r2SCAN+rVV10//rev-vdW-DF2 gives the elementary step CH3CHCH3* → CH3CCH3* + H* on the Al/Cu-terminated θ-CuAl2(101) surface (remark: not checked against measurements) a ΔrE for separately adsorbed species of 0.58 eV. PBEsol ΔSCF on r2SCAN+rVV10 geometries predicts that a surface W atom (bonded to 10 W, and to C of the adsorbate; level with the adsorbate-free surface's top heavy atom) beside the adsorbed product of the step AlMe2(OiPr) → AlMe(OiPr)* + Me* on pristine W(110) (0.88 nm⁻² coverage) (remark: its lab check passed, but had no case like this; the product may have lower forms) has a W 4f7/2 binding energy (referenced to the Fermi level, calibrated to one measured line) of 31.18 eV and a W 4f7/2 chemical shift referenced to the substrate's own W 4f7/2 line of -0.21 eV. HISS predicts that Sb on Hf's site in HfZrO4 (Pc) (net spin 1 μB at charge 0 and 0 μB at charge -1) (remark: one charge is never the lowest (negative U); such values missed their lab check) has a vertical emission energy for recombination of a conduction band electron with the defect in charge state 0 of 1.63 eV and a vertical excitation energy from the defect level to the CBM, initial charge state -1 of 4.27 eV. r2SCAN gives a copper-on-silicon substitution (CuSi) in dinickel silicide (Pnma) a partial charge on copper from Bader analysis of 0.02 e, a Cu site moment, m(Cu) of 0 μ_B, a trace of the relaxation volume tensor of 0.2 Å3, a shortest copper-nickel distance of 2.37 Å and a shortest copper-silicon distance of 2.94 Å. PBEsol on HSE06 geometries predicts that N on B's site next to O on N's site in h-BN (P63/mmc) (at the measured lattice, charge 0, spin 1/2, about Cs symmetry, nucleus: B with 3 N at 1.46 to 1.48 Å, 2.49 Å from the atom with the most spin, mean of 2 alike) has a ¹¹B isotropic HFCC of 12.0 MHz, a b(¹¹B) (A∥ = a + 2b) of 3.26 MHz, a CQ(¹¹B) of 3.10 MHz and a Voronoi spin population of the atom of 0.047 electrons. r2SCAN+rVV10 predicts that the band of the symmetric C-H stretch of CH3 bonded to Si (3 modes per cell) at the reacting site after the step N-H* + SiMe3(NMe2) → N-SiMe3* + HNMe2 on GaN(10-10) surface with each top-layer Ga capped by one NH2 and each top-layer N by one H (supercell cross-section 1.0 nm²) (remark: the product may have lower forms) has a mean length of the bonds involved in the stretch of 1.095 Å and a Cartesian interatomic force constant along the bond of 29.9 eV/Å². r2SCAN ΔSCF on r2SCAN+rVV10 geometries gives a surface Ir atom (bonded to 9 Ir, and to Ru of the adsorbate; 1.2 Å below the adsorbate-free surface's top heavy atom; one of 2 alike) beside the adsorbed product of the step Ru(EtCp)2 → Ru(EtCp)* + EtCp* on p(2×2)-O/Ir(111) (0.25 ML, fcc hollow) (0.98 nm⁻² coverage) (remark: its lab check passed, but had no case like this; the product may have lower forms) an Ir 4f7/2 binding energy (referenced to the Fermi level, calibrated to one measured line) of 60.32 eV, an Ir 4f7/2 chemical shift referenced to the substrate's own Ir 4f7/2 line of -0.49 eV, an initial-state part of BE(Ir 4f7/2) − BE(substrate Ir 4f7/2) of -0.50 eV and a final-state relaxation term in BE(Ir 4f7/2) − BE(substrate Ir 4f7/2) of 0.01 eV. HSE06 on r2SCAN geometries predicts that an O atom (bonded to 1 In and 2 Zn; 2.64 Å from the defect) at interstitial H (charge -1; as H on metal; nearest metals Ga at 1.7 Å, In at 1.9 Å, Zn at 2.8 Å, Zn at 2.9 Å and Zn at 3.2 Å) in a-In–Ga–Zn–O with cation ratio In:Ga:Zn = 1:1:2 (remark: such values missed their lab check; a learned potential made the glass; usually not the lowest form at this charge) has an oxygen-17 quadrupolar coupling C_Q of 4.42 MHz. rev-vdW-DF2 predicts that a single Au adatom on Si(111), with one Cl on each top Si atom (remark: the same calculation in r2SCAN+rVV10 missed its lab check on metal adatoms; the adatom is metastable, as it's lower once it enters or rearranges the surface) has an adsorption energy referenced to the isolated gas-phase atom (negative if bound) of -0.739 eV. r2SCAN+rVV10//rev-vdW-DF2 gives NH3* + F* → NH2* + HF* on the Si-terminated HfSi(210) surface (b < c < a) (remark: not checked against measurements) a ΔrE for separately adsorbed species of 1.67 eV. optB88-vdW//rev-vdW-DF2 gives BH3 adsorbed on the (111) surface of Rh precovered with 2.5 Me-amd per nm² (1.57 nm² cell, Me-amd: N,N'-dimethylacetamidinate) (remark: the same calculation in rev-vdW-DF2 missed its lab check on clean surfaces) an adsorption energy E_ads (negative = bound) of -2.46 eV. r2SCAN predicts that Cl bound to the C vacancy in tantalum hemicarbide (P-3m1) (Cl neighboring 6 Ta, incl. C vacancy formation, μ_Cl from HCl with H2 as product, μ_C from pure C) (remark: not checked against measurements) has a solution energy without ZPE correction of 5.62 eV and a ZPE-corrected solution energy of 5.64 eV. r2SCAN+rVV10 predicts that monolayer PtSe2 supported by a polar CuBiP2Se6 monolayer (polar layer strained into a √3×√3 on 1×1 coincidence cell at 30° rotation, with both its copper side and its dipole facing PtSe2) (remark: not checked against measurements) has a CB offset of PtSe2 measured from the polar layer's CB edge of -0.646 eV and a lowest conduction-band energy of PtSe2 referred to the vacuum on the polar-layer side of the heterostructure of -4.504 eV. r2SCAN predicts that an O atom (bonded to 4 Zn; 3.37 Å from the defect) at an O vacancy holding two H (charge +2; as one H on metal and a hydroxyl; the missing O was bonded to 1 Ga and 3 Zn; nearest metals Ga at 1.7 Å, Zn at 2.1 Å, Zn at 2.1 Å, Zn at 2.3 Å and Zn at 3.4 Å) in a-Ga-Zn-O (cation ratio Ga:Zn = 1:5) (remark: not checked against measurements; a learned potential made the glass; without the cell's charged background, about 0.2 eV higher per unit of positive charge; with the core hole its sign may differ) has an initial-state O 1s core-level shift (CLS) from the mean O binding energy in the defect-free film of 0.09 eV and a change in the atom's initial-state O 1s binding energy on introducing the defect of 0.00 eV. RPBE//r2SCAN+rVV10 gives the etch step (*N)2(*NH)Si(NH2) + HF(g) + NH3(g) → (*N)(*NH)SiF(NH2) + *NH + NH3(g) (HF breaking the Si-N back bond (to *N), with NH3 as the proton's relay) on β-Si3N4 (0001) slab with 6.0 surface NH2 and 6.0 surface NH per square nanometer (1.50 nm^2 surface supercell) (remark: not checked against measurements; a better way to the gas may need less) a desorption energy of the volatile product of 0.06 eV. r2SCAN gives Sc migration by the vacancy mechanism in NiSi2 (Fm-3m) (starting from Sc on Ni's site and a vacancy of Ni, whose lowest pair has Sc moved to Si's site) a μ(Sc) at the transition state of 0 μ_B, a defect relaxation volume in the saddle-point configuration of 16.5 Å3, a closest Sc-Si contact in the saddle-point configuration of 2.46 Å and a closest Sc-Ni contact in the saddle-point configuration of 2.70 Å. optB88-vdW//rev-vdW-DF2 predicts that the reaction H2* → 2 H* on Al/Ni-terminated NiAl(110) precovered with 14.9 H per nm² (0.94 nm² cell) (remark: the same calculation in rev-vdW-DF2 missed its lab check on clean surfaces' barriers; DFT didn't follow the whole path) has a forward barrier Ea,fwd, referenced to the adsorbed reactant of 0.43 eV and a transition-state energy referenced to the vapour-phase reactant of 0.33 eV. r2SCAN on r2SCAN+rVV10 geometries predicts that a surface Ta atom (bonded to 5 N, and to N of the adsorbate; 0.6 Å below the adsorbate-free surface's top heavy atom; one of 2 alike) beside intact adsorbed SiH2(NEt2)2 on distorted, bare (100) slab of cubic TaN (0.65 nm⁻² coverage) (remark: the thin slab distorts; the surface is metastable, as it has a lower form) has a Ta Bader charge (ground state) of 1.81 e and a Bader charge of Ta with the core hole (hole charge included) of 1.32 e. DD-PBE0 on HSE06 geometries gives an aluminum-on-zirconium substitution neighboring a carbon-on-oxygen substitution (AlZr–CO) in monoclinic zirconia (P2_1/c) (charge 0, spin 1/2, on the O site with 3 Zr at a mean 2.09 Å, about C1 symmetry, nucleus: Zr with 7 O at 2.03 to 2.34 Å, 3.31 Å from the atom with the most spin) (remark: this charge is never the stable one) an e²qQ/h (⁹¹Zr) of 29.5 MHz and a Voronoi spin population of the atom of 0.012 electrons. RPBE//rev-vdW-DF2 predicts that Mo((CH3)3CN)2Cl2* -> Mo(CH3C(CH2)(CH3)N)((CH3)3CN)Cl2* + H* on Mo(110) with 11.4×10¹⁴ O cm⁻² preadsorbed (cell cross-section 1.75 nm^2) (remark: the layer has a lower arrangement that the search missed; the barrier may be too high, as the path starts above the reactants' lowest state; the layer rearranges into a higher form than its reference, and a lower one may exist) has a transition-state energy referenced to the vapour-phase reactant of 4.02 eV and a TS energy shift, covered minus clean surface, gas-referenced of 5.48 eV. HSE06 predicts that a carbon-on-oxygen substitution neighboring an yttrium-on-aluminum substitution (CO–YAl) in alpha-alumina (R-3c) (charge -1, spin 1/2, about C1 symmetry, nucleus: O with 3 Al at 1.81 to 1.95 Å and 1 Y at 2.12 Å, 4.2 Å from the atom with the most spin) has a smallest-magnitude principal value of the ¹⁷O hyperfine tensor of -7.16 MHz, a ¹⁷O A-tensor eigenvalue of intermediate magnitude of -7.23 MHz, a largest-magnitude principal value of the ¹⁷O hyperfine tensor of -15.5 MHz and a core-polarisation term of the isotropic ¹⁷O HFCC of 2.08 MHz. HSE06 gives a gallium antisite on the arsenic site neighboring a missing arsenic atom (GaAs–VAs) in zincblende gallium arsenide (charge 0, spin 1/2, about C1 symmetry, nucleus: As with 4 Ga at 2.45 to 2.50 Å, 4.12 Å from the atom with the most spin) a quadrupole coupling constant e²qQ/h of ⁷⁵As of 19.7 MHz, a ηQ of 0.78, a Voronoi spin population of the atom of 0.063 electrons, an integrated s spin density inside the atomic PAW sphere of 0.003 electrons, an integrated p spin density inside the atomic PAW sphere of 0.033 electrons and a d-projected spin magnetization within the atom's PAW sphere of 0.001 electrons. r2SCAN+rVV10 with HSE06 band edges predicts that a bismuth-on-magnesium substitution (BiMg) in Mg3CdTe4 (P-43m) (atomically ordered alloy) (remark: spin-orbit coupling matters here, and is left out; the host's gap may be too narrow) has a transition level ε(+/0) measured from the VBM of 1.88 eV, a donor ionization energy (+/0) of 0.87 eV, an acceptor ionization energy (0/−) of 2.38 eV and a transition level ε(0/−) measured down from the CBM of 0.37 eV. PBEsol on r2SCAN geometries predicts that gallium at a substitutional site (GaHf) in hafnium (P6_3/mmc) (remark: not checked against measurements) has a solution energy of Ga relative to bulk Ga of -0.66 eV. DD-PBE0 on HSE06 geometries gives Ir on Ti's site in tetragonal SrTiO3 (I4/mcm) (charge +1, spin 1, about C1 symmetry, nucleus: O with 1 Ir at 1.89 Å, 1 Ti at 2.11 Å and 3 Sr at 2.68 to 2.79 Å, 1.89 Å from the atom with the most spin) (remark: some of the distortion may be the host's own) a ¹⁷O A_iso of -7.58 MHz, a uniaxial hyperfine constant b of the oxygen-17 nucleus (A∥ = a + 2b) of 10.7 MHz, a ¹⁷O CQ of -3.96 MHz and a Voronoi spin population of the atom of 0.260 electrons. HSE06 ΔSCF on r2SCAN+rVV10 geometries predicts that a C atom (in a molecule with no bond to the surface; bonded to 3 H and C) of intact adsorbed HNEtMe on amorphous SiO2 bearing 4.1 OH groups per square nanometer (0.69 nm⁻² coverage) (remark: its lab check passed, but had no case like this; one small patch, and a learned potential made the glass; the surface is metastable, as it has a lower form; at best metastable, as a reacted form is lower) has a BE(C 1s) relative to E_vac of the surface prior to adsorption (single-line experimental calibration) of 290.14 eV. r2SCAN predicts that a calcium-on-lanthanum substitution neighboring a missing oxygen atom (CaLa–VO) in rhombohedral lanthanum aluminate (defect charge of +1) has a mean Bader charge on 2 O atoms at 2.2 Å from the defect centre of -1.58 e, a mean Bader charge on 2 O atoms at 2.4 Å from the defect centre of -1.57 e, a mean Bader charge on 2 Al atoms at 2.6 Å from the defect centre of 2.48 e, a mean Bader charge on 2 O atoms at 3.3 Å from the defect centre of -1.57 e, a Bader partial charge q on one oxygen atom lying 3.4 Å from the defect center of -1.56 e and a mean Bader charge on 5 O atoms at 3.5 Å from the defect centre of -1.56 e. HISS gives an O vacancy decorated with NH near the interface of amorphous SiO2 on amorphous InGaZnO4 (1.6 Å into the a-SiO2 from interface 1) (remark: one site in one model; the passivant doesn't stay bonded at the defect; not checked against measurements) an Eb (positive if bound) relative to an isolated NH radical at fixed charge +2 of 0.56 eV and a binding energy with respect to a gas-phase NH radical (positive when bound) for EF at the valence band edge of amorphous InGaZnO4 of 0.56 eV. r2SCAN gives a Ga atom (bonded to 5 O; 2.72 Å from the defect) at interstitial H (charge -1; as H on metal; nearest metals Ga at 1.5 Å, In at 2.2 Å, Ga at 2.7 Å, Ga at 3.1 Å and Ga at 3.2 Å) in a-In-Ga-O (cation ratio In:Ga = 1:5) (remark: such values missed their lab check; a learned potential made the glass; usually not the lowest form at this charge) a ⁷¹Ga C_Q of 28.2 MHz and an asymmetry parameter η of the electric field gradient tensor of 0.88. RPBE ΔSCF on r2SCAN+rVV10 geometries predicts that a surface O atom (bonded to 2 Ru, and to Si of the adsorbate; 0.6 Å above the adsorbate-free surface's top heavy atom) beside reacted SiH2(NEt2)2 (split into C8H20N2Si (on O and Ru) and 2 × H (on Ru)) on Ru(0001) surface with a 1/4 ML p(2×2) oxygen adlayer in hcp hollow sites (0.57 nm⁻² coverage) (remark: its lab check passed, but had no case like this; other products may be lower) has an O 1s binding energy (referenced to the Fermi level, calibrated to one measured line) of 529.81 eV. HSE06 predicts that an O vacancy in amorphous In-Zn oxide (In:Zn = 1:2) (remark: a learned potential made the glass; not checked against measurements) has a standard deviation across samples of the long-range diffusion barrier starting from the lowest-energy site, charge +2 of 0.16 eV. r2SCAN gives an O atom (bonded to 1 In and 3 Zn at 1.87 to 2.23 Å) in a-In-Zn-O (cation ratio In:Zn = 1:3) (no defects, quench #7) (remark: such values missed their lab check; a learned potential made the glass; the sign means little, as η is near 1) an oxygen-17 quadrupolar coupling C_Q of -2.71 MHz and an asymmetry parameter η of the electric field gradient tensor of 0.95.